DFT results

Task: estimate the TASK result for Rb2LiAuH6 in I4/mmm.
Answer: theoretical energy band gap 3.7 eV